{"formula": "amorphous In-Ga-Zn-O (In:Ga:Zn = 3:1:1)", "case": "Zn atom (bonded to 3 O and 1 H; to 4 O without the defect; 1.69 Å from the defect) at an O vacancy with one H 2.2 Å away (charge -1; as H on metal; the missing O was bonded to 2 In and 1 Zn; the metals nearest to the vacant site are In at 1.6 Å, Zn at 1.7 Å, In at 2.4 Å, Ga at 3.3 Å and In at 3.5 Å)", "xc": "r2SCAN", "remark": "not checked against measurements; a learned potential made the glass; it may ionize in a larger cell; metals trap two of the electrons, and in HSE06 such forms are almost never as stable as charge +1; without the cell's charged background, about 0.2 eV higher per unit of positive charge; with the core hole its sign may differ", "initial-state ΔBE(Zn 1s) vs. the Zn mean in the defect-free film [eV]": 0.60, "Zn 1s binding energy shift without final-state effects, relative to the same atom in the absence of the defect [eV]": 0.57}
{"formula": "disilicon dinitride oxide (Si₂N₂O)", "case": "Si knock-on, sinoite structure, axes c < b < a, bonded to 3 N and 1 O, 200-atom cell at 0 K, kicked along [0.15 0.22 -1], 48° from pointing at a bonded neighbour, on a line that passes 0.8 Å from the N atom 3.1 Å ahead, one trajectory after a recoil of 61.6 eV", "xc": "r²SCAN molecular dynamics", "remark": "may depend on what counts as a vacant site", "number of surviving N vacancies": 1, "number of surviving O vacancies": 0.00, "number of surviving Si vacancies": 0.00}
{"formula": "nickel monoaluminide (NiAl)", "sg": "Pm3̄m", "case": "unsupported Ø 1.94 nm nanowire with [110] axial orientation, made, 102 atoms per repeat, as Al51Ni51", "xc": "RPBE on rescaled r²SCAN geometries", "Fermi-level DOS per atom [states/(eV atom)]": 0.524}
{"formula": "fivefold site of GaF₃(011̄2)", "case": "reaction Ga* + 3 F* + H2(g) → Ga vacancy + GaHF2(g) + HF(g) at a top Ga atom (originally bonded to 5 F), 2.01 nm² cell", "xc": "r²SCAN+rVV10", "remark": "this method missed its lab check on which materials etch", "overall ΔE per removed atom [eV]": 5.07}
{"formula": "protolytic elimination of HF from Ta(CH₃O)₃F₂ + CH₃OH to form Ta(CH₃O)₄F in the gas phase", "xc": "ωB97X-D3(BJ)", "ΔS‡ (298 K, 1 bar, singlet path, vs. separated reactants) [J/(mol K)]": -172.9, "change in zero-point energy on going from the free reactants to the singlet transition state [kJ mol⁻¹]": 2.6}
{"formula": "interstitial H near the interface of amorphous HfO2 on monolayer WSe2", "case": "5.6 Å into the amorphous HfO2 from interface 2, bonded to 1 O at charge +1, bonded to 3 Hf at charge -1", "xc": "r²SCAN+rVV10", "remark": "one site in one model; the same calculation in HSE06 missed its lab check", "CTL (+1/-1) referenced to the VBM of single-layer WSe₂ [eV]": 1.31}
{"formula": "am-Ga₂O₃", "case": "O atom (of a hydroxyl; neighbours Ga at 1.87 Å (which has 4 O), Ga at 1.98 Å (5 O); H at 0.983 Å; 0.98 Å from the defect) at interstitial H (charge +1; as a hydroxyl; nearest metals Ga at 2.4 Å, Ga at 2.5 Å, Ga at 2.8 Å, Ga at 3.0 Å and Ga at 3.1 Å)", "xc": "r2SCAN", "remark": "such values missed their lab check; a learned potential made the glass; includes a lasting rearrangement of the glass", "NQCC C_Q for ¹⁷O [MHz]": 6.49, "quadrupolar asymmetry parameter ηQ": 0.75}
{"formula": "zinc selenide (ZnSe)", "sg": "F4̄3m", "case": "Zn-site Cu at a perfect (undissociated) screw dislocation, Burgers vector 1/2⟨110⟩, line along ⟨110⟩, lowest core structure found, one defect per 16.0 Å of line", "xc": "r2SCAN", "remark": "this method missed its lab check in Si", "defect–dislocation interaction energy, attraction counted as positive, Fermi energy 0.12 eV above the valence band edge [eV]": 0.41, "defect–dislocation interaction energy, attraction counted as positive, Fermi energy 1.77 eV above the valence band edge [eV]": 0.24}